{"compound": "In₂PAs", "space_group": "Pmm2", "system": "neutral indium vacancy (VIn) (site 1 of 5), 32-atom cell", "method": "r²SCAN+D3(BJ)", "calculated gap between the highest occupied and lowest unoccupied levels [eV]": 0.000}
{"compound": "W3MoS3Te5", "space_group": "P1", "system": "neutral Te vacancy (site 3 of 5), 24-atom cell", "method": "rev-vdW-DF2", "calculated gap between the highest occupied and lowest unoccupied levels [eV]": 0.000}
{"compound": "ZnSiN₂", "space_group": "I4̄2d", "system": "copper-for-zinc substitution (CuZn), 1 in 10", "method": "hybrid DFT (HSE06)", "calculated gap between the highest occupied and lowest unoccupied levels [eV]": 2.450, "total spin magnetic moment of the cell [μ_B]": 1, "largest on-site spin moment [μ_B]": 0.653}
{"compound": "SnW2MoS8", "space_group": "P-6m2", "system": "As substituting for S (site 2 of 4), 1 in 24", "method": "r²SCAN+D3(BJ)", "calculated gap between the highest occupied and lowest unoccupied levels [eV]": 0.000}
{"compound": "Cd9Hg6Te2Se13", "space_group": "Cm", "system": "far pair", "method": "DFT (PBEsol)", "calculated gap between the highest occupied and lowest unoccupied levels [eV]": 0.000}
{"compound": "Ti₃InN", "space_group": "Pm3̄m", "method": "HSE12", "calculated gap between the highest occupied and lowest unoccupied levels [eV]": 0.000}
{"compound": "Pb₄SSeTe₂", "space_group": "Pm", "system": "neutral sulfur on the selenium site (SSe), 32-atom cell", "method": "DFT-LDA", "calculated gap between the highest occupied and lowest unoccupied levels [eV]": 0.183}
{"compound": "BeV₂O₆", "space_group": "C2", "system": "neutral oxygen vacancy (Vac_O) (site 1 of 3), 36-atom cell", "method": "r²SCAN+D3(BJ)-ATM", "calculated gap between the highest occupied and lowest unoccupied levels [eV]": 0.407}
{"compound": "Sr₅Ca", "space_group": "Pmmn", "system": "titanium-for-calcium substitution (TiCa), 1 in 4", "method": "hybrid DFT (HSE06)", "remark": "doubtful", "calculated gap between the highest occupied and lowest unoccupied levels [eV]": 0.045, "total spin magnetic moment of the cell [μ_B]": 2}
{"compound": "ilmenite-type MgGeO3", "space_group": "R-3", "system": "Zr substituting for Mg, 1 in 8", "method": "r²SCANh", "calculated gap between the highest occupied and lowest unoccupied levels [eV]": 2.637}
{"compound": "Mg3Ga2GeO8", "space_group": "Cm", "system": "neutral Ga vacancy (site 1 of 2), 28-atom cell", "method": "DSH", "calculated gap between the highest occupied and lowest unoccupied levels [eV]": 2.471, "total spin magnetic moment of the cell [μ_B]": 3, "largest on-site spin moment [μ_B]": 0.853}
{"compound": "VCl₃", "space_group": "P3̄1m", "system": "neutral chlorine vacancy (Vac_Cl), 24-atom cell", "method": "B3LYP", "calculated gap between the highest occupied and lowest unoccupied levels [eV]": 0.880, "total spin magnetic moment of the cell [μ_B]": 13, "largest on-site spin moment [μ_B]": 2.101}
{"compound": "Sn₃Ge₁₃", "space_group": "Cm", "system": "aluminum-for-tin substitution (AlSn) (site 3 of 3), 1 in 6", "method": "hybrid DFT (HSE06)", "calculated gap between the highest occupied and lowest unoccupied levels [eV]": 0.000}
{"compound": "LiCa₄B₃N₆", "space_group": "Im3̄m", "system": "silicon-for-boron substitution (SiB), 1 in 6", "method": "AM05", "calculated gap between the highest occupied and lowest unoccupied levels [eV]": 0.142}
{"compound": "TiTcPtAl", "space_group": "F4̄3m", "system": "germanium-for-aluminum substitution (GeAl), 25% Ge", "method": "DFT (r2SCAN)", "calculated gap between the highest occupied and lowest unoccupied levels [eV]": 0.000}
{"compound": "Ag6SiSO8", "space_group": "I41/amd", "method": "rev-vdW-DF2", "remark": "doubtful: the k-points may have missed a band edge, or a crossing of bands", "calculated gap between the highest occupied and lowest unoccupied levels [eV]": 0.137}
{"compound": "B1 InN", "system": "fluorine-for-nitrogen substitution (FN), 1 in 16", "method": "hybrid DFT (HSE06)", "calculated gap between the highest occupied and lowest unoccupied levels [eV]": 0.000}
{"compound": "hexagonal GaP", "system": "tantalum-for-gallium substitution (TaGa), 1 in 18", "method": "DFT-LDA", "calculated gap between the highest occupied and lowest unoccupied levels [eV]": 0.000}
{"compound": "Sn₄S₃Se₅", "space_group": "P3m1", "system": "arsenic-for-selenium substitution (AsSe) (site 2 of 5), 1 in 15", "method": "HSE06+D3(BJ)", "calculated gap between the highest occupied and lowest unoccupied levels [eV]": 0.000}
{"compound": "MgZnO₂", "space_group": "P3m1", "system": "silver-for-magnesium substitution (AgMg) (site 2 of 3), 1 in 9", "method": "hybrid DFT (HSE06)", "calculated gap between the highest occupied and lowest unoccupied levels [eV]": 1.160, "total spin magnetic moment of the cell [μ_B]": 1, "largest on-site spin moment [μ_B]": 0.423}
{"compound": "MgHfN₂", "space_group": "R3̄m", "system": "silicon-for-nitrogen substitution (SiN), 1 in 14", "method": "GAM", "calculated gap between the highest occupied and lowest unoccupied levels [eV]": 0.000}
{"compound": "Sn₂Ge₃S₂Se₃", "space_group": "Cm", "method": "DFT-LDA", "calculated gap between the highest occupied and lowest unoccupied levels [eV]": 0.147}
{"compound": "Pb₄Se₃Te", "space_group": "Imm2", "method": "DFT-LDA", "calculated gap between the highest occupied and lowest unoccupied levels [eV]": 0.028}
{"compound": "HgZnC₄N₄S₄", "space_group": "P1", "system": "neutral carbon on the nitrogen site (CN), 28-atom cell", "method": "GW (G0W0@r²SCAN)", "calculated gap between the highest occupied and lowest unoccupied levels [eV]": 2.334}
{"compound": "M-fergusonite LuNbO₄", "system": "arsenic-for-oxygen substitution (AsO) (4-fold site), 1 in 16", "method": "DFT (PBEsol)", "calculated gap between the highest occupied and lowest unoccupied levels [eV]": 0.417}
{"compound": "In₂Ga₂PAs₃", "space_group": "P4̄m2", "system": "cadmium-for-gallium substitution (CdGa), 1 in 8", "method": "DFT (PBEsol)", "calculated gap between the highest occupied and lowest unoccupied levels [eV]": 0.000}
{"compound": "B3PAsSb", "space_group": "Cm", "system": "neutral Sb vacancy, 36-atom cell", "method": "DFT (r2SCAN)", "calculated gap between the highest occupied and lowest unoccupied levels [eV]": 0.071}
{"compound": "Li₃TaO₄", "space_group": "P2/c", "system": "phosphorus-for-oxygen substitution (PO) (5-fold site), 1 in 16", "method": "DFT (r2SCAN)", "calculated gap between the highest occupied and lowest unoccupied levels [eV]": 0.538}
{"compound": "La2Hf3O9", "space_group": "I23", "system": "neutral Hf vacancy, 28-atom cell", "method": "sX-LDA", "calculated gap between the highest occupied and lowest unoccupied levels [eV]": 1.560, "total spin magnetic moment of the cell [μ_B]": 4, "largest on-site spin moment [μ_B]": 0.859}
{"compound": "TiSi₆C₇", "space_group": "Imm2", "system": "boron-for-carbon substitution (BC) (site 2 of 4), 14.3% B", "method": "hybrid DFT (HSE06)", "calculated gap between the highest occupied and lowest unoccupied levels [eV]": 0.000}
{"compound": "C40 CrSi2", "space_group": "P6222", "system": "O substituting for Si, 1 in 18", "method": "HLE17", "calculated gap between the highest occupied and lowest unoccupied levels [eV]": 0.000}
{"compound": "In₂Ga₅Sb₇", "space_group": "R3m", "method": "DFT (PBEsol)", "calculated gap between the highest occupied and lowest unoccupied levels [eV]": 0.000}